With GGA-PBEsol, we obtain for a S-on-F substitution in fluorite CaF₂ (1 in 16) an energy of substitution of 7.44 eV.
Calculations on MoNb₂N₃ (Cmcm) with LDA yield a formation energy of -1.21 eV per atom.
Calculations on the (110) surface of SiTe2 (I-42d) (20.0 Å film) with GGA-PBE (remark: doubtful: it includes the strain energy of another functional's geometry) yield a surface formation energy of 0.36 J/m^2.
With GGA-PBEsol, we obtain for the (10-10) surface of wurtzite InN (P63mc) (9.2 Å film) a calculated E_gap of 0.34 eV. Experimentally, bulk InN (P63mc) has a band gap of 0.7 eV (approximate).
Calculations on TiHf₂Pb₃O₉ (Cm) with r²SCAN (remark: doubtful: it includes the strain energy of another functional's geometry) yield a formation energy of -2.67 eV per atom.
Calculations on a sheet of In5GaSe6 (Cm) (1 layer) with LDA (remark: doubtful) yield an ionization potential (IP) of 5.83 eV.
With r²SCAN, we obtain for the (101) surface of CuO (P42/mmc) (7.7 Å film) a WF of 5.50 eV. As measured, CuO (tenorite, C2/c) has a work function of 5.3 eV.
With vdW-DF-cx, we obtain for a neutral Ni monovacancy in NiRbCl₃ (P6₃/mmc) (30-atom cell) (remark: not the ground state) a total spin magnetic moment of the cell of 8 μB and a maximum spin magnetic moment on a single atom of 1.370 μB.